Computed values

According to DFT (r2SCAN), the recoil ejection of SiF3 from the surface of initially clean asymmetric-dimer Si(100)-p(2×2) with F added to a coverage of 16.9 × 10¹⁴ atoms/cm² (1.18 nm² cell, 0 K, initial velocity along the outward normal given to the whole SiF$_{3}$ unit, which is anchored by 1 Si-Si bond and whose Si sits 0.67 Å below the top atom) (remark: on a coarse k-mesh that may miss the band edges) has a calculated band gap of the slab (before the kick) of 1.84 eV.